Q: What does r2SCAN give for trirutile-type Bi2MgO6 (-1% biaxial strain in the (001) plane)?
A: The lattice constant a is 4.794 Å, the lattice constant c is 9.832 Å, the density is 7.910 g/cm³, the mean distance to the nearest neighbour is 2.075 Å, the shortest distance from O to its first shell of neighbours is 2.052 Å and the longest distance from O to its first shell of neighbours is 2.112 Å.
Measurements on unstrained Bi2MgO6 (trirutile, P42/mnm) find a = 4.826, c = 9.719 Å (X-ray diffraction).

Task: estimate the MS2 result for H2PdRb2 (No. 139).
Answer: theoretical band gap 1.09 eV

Task: estimate the HSE06 result for Ga3Al2As4Sb (R3m).
Answer: formation energy -0.46 eV per atom

Task: estimate the HSEsol result for GdVO4 (I41/a).
Answer: theoretical band gap 4.53 eV